Calculated properties

Calculations on orthorhombic ScInSe3 [Cmc2_1, no. 36] with r2SCAN+rVV10 (remark: or more) yield a heaviest principal electron mass of 50 m0.

Calculations on RbCO2N4 [P-1] with a calculation of effective masses (r2SCAN on HSE06's structure, without spin-orbit coupling) (remark: or more) yield a heaviest principal electron mass of 50 m0 and a hole effective mass in the heaviest direction of 50 m0.